* c-Si, (111) surface, slab thickness 12.6 Å, H-passivated: r²SCAN surface energy referenced to the bulk and molecular H₂ 0.123 J/m²
* 4H-SiC (P63mc), (10-10) surface, 8.1 Å film, hydrogen-capped: WC (remark: doubtful: it includes the strain energy of another functional's geometry) surface energy referenced to the bulk and molecular H₂ -0.044 J/m²
* 2H-Si₀.₅Ge₀.₅, (101̄0) surface, slab thickness 10.1 Å, H-passivated: r²SCAN surface energy referenced to the bulk and molecular H₂ 0.219 J/m²
* hexagonal-diamond Ge (P63/mmc), (0001) surface, 6.6 Å film, hydrogen-capped: rSCAN surface energy referenced to the bulk and molecular H₂ 0.258 J/m²
* trigonal SnSi₂Ge₃ (P3m1, #156), (112̄0) surface, slab thickness 4.1 Å, H-passivated: LDA (remark: doubtful: it includes the strain energy of another functional's geometry) surface energy referenced to the bulk and molecular H₂ 0.089 J/m²
* Ge3Si (P3m1), (11-20) surface, 6.0 Å film, hydrogen-capped: PBE surface energy referenced to the bulk and molecular H₂ 0.282 J/m²
* α-Sn, (110) surface, slab thickness 4.7 Å, H-passivated: PBE surface energy referenced to the bulk and molecular H₂ 0.428 J/m²
* trigonal Ge₂Si (P3m1, #156), (112̄0) surface, slab thickness 5.9 Å, H-passivated: PBEsol surface energy referenced to the bulk and molecular H₂ 0.283 J/m²
* orthorhombic Ge₅Si (Imm2, #44), (010) surface, slab thickness 18.2 Å, H-passivated: PBE surface energy referenced to the bulk and molecular H₂ 0.356 J/m²
* hexagonal ordered Sn₀.₅Ge₀.₅ (P6₃mc, #186), (112̄0) surface, slab thickness 6.5 Å, H-passivated: PBEsol surface energy referenced to the bulk and molecular H₂ 0.407 J/m²